K3LuV2O8 in P21/m by r2SCAN + SOC → VB spin splitting 0.00 meV, spin-splitting coefficient αVB 0.00 eV Å, spin-orbit-induced spin splitting in the conduction band 0.00 meV, spin-splitting parameter α of the conduction band 0.00 eV Å
triclinic C9H10BrNO4S in P-1, triclinic by r2SCAN + SOC → VB spin splitting 0.00 meV, spin-splitting coefficient αVB 0.00 eV Å, spin-orbit-induced spin splitting in the conduction band 0.00 meV, spin-splitting parameter α of the conduction band 0.00 eV Å
orthorhombic Cs2CaTe2 in Ibam, orthorhombic by r2SCAN + SOC → VB spin splitting 0.00 meV, spin-splitting coefficient αVB 0.00 eV Å, spin-orbit-induced spin splitting in the conduction band 0.00 meV, spin-splitting parameter α of the conduction band 0.00 eV Å
TlH4Cl in C2/m by r2SCAN + SOC → VB spin splitting 0.00 meV, spin-splitting coefficient αVB 0.00 eV Å, spin-orbit-induced spin splitting in the conduction band 0.00 meV, spin-splitting parameter α of the conduction band 0.00 eV Å
tetragonal Na4US5 in I4/m, tetragonal by r2SCAN + SOC → VB spin splitting 0.00 meV, spin-splitting coefficient αVB 0.00 eV Å, spin-orbit-induced spin splitting in the conduction band 0.00 meV, spin-splitting parameter α of the conduction band 0.00 eV Å
Tl2ZnCl2F2 in C2/m by r2SCAN + SOC → VB spin splitting 0.00 meV, spin-splitting coefficient αVB 0.00 eV Å, spin-orbit-induced spin splitting in the conduction band 0.00 meV, spin-splitting parameter α of the conduction band 0.00 eV Å
rhombohedral Li2AgRhCl6 in R3, rhombohedral by r2SCAN + SOC → VB spin splitting 70 meV, spin-orbit-induced spin splitting in the conduction band 1 meV
CoTiNbO6 in P42nm by r2SCAN + SOC → VB spin splitting 0.00 meV, spin-orbit-induced spin splitting in the conduction band 0.00 meV
BaSrAg2H6 in C2/c by r2SCAN + SOC → VB spin splitting 0.00 meV, spin-splitting coefficient αVB 0.00 eV Å, spin-orbit-induced spin splitting in the conduction band 0.00 meV, spin-splitting parameter α of the conduction band 0.00 eV Å
beta-CsPbBr3 by r2SCAN + SOC → VB spin splitting 0.00 meV, spin-splitting coefficient αVB 0.00 eV Å, spin-orbit-induced spin splitting in the conduction band 0.00 meV, spin-splitting parameter α of the conduction band 0.00 eV Å
orthorhombic S2I2O11 in Pna2_1, orthorhombic by r2SCAN + SOC → VB spin splitting 6 meV, spin-orbit-induced spin splitting in the conduction band 0.00 meV, spin-splitting parameter α of the conduction band 0.08 eV Å
monoclinic LiBeGaCl4 in P2_1/m, monoclinic by r2SCAN + SOC → VB spin splitting 0.00 meV, spin-splitting coefficient αVB 0.00 eV Å, spin-orbit-induced spin splitting in the conduction band 0.00 meV, spin-splitting parameter α of the conduction band 0.00 eV Å
AgTi2(PO4)3 in R-3c by r2SCAN + SOC → VB spin splitting 0.00 meV, spin-splitting coefficient αVB 0.00 eV Å, spin-orbit-induced spin splitting in the conduction band 0.00 meV, spin-splitting parameter α of the conduction band 0.00 eV Å
monoclinic NO2F in P2_1/c, monoclinic by r2SCAN + SOC → VB spin splitting 0.00 meV, spin-splitting coefficient αVB 0.00 eV Å, spin-orbit-induced spin splitting in the conduction band 0.00 meV, spin-splitting parameter α of the conduction band 0.00 eV Å
tetragonal AgGaSiO4 in I-4, tetragonal by r2SCAN + SOC → VB spin splitting 61 meV, spin-orbit-induced spin splitting in the conduction band 0.00 meV
monoclinic HfF4 in P2_1/c, monoclinic by r2SCAN + SOC → VB spin splitting 0.00 meV, spin-splitting coefficient αVB 0.00 eV Å, spin-orbit-induced spin splitting in the conduction band 0.00 meV, spin-splitting parameter α of the conduction band 0.00 eV Å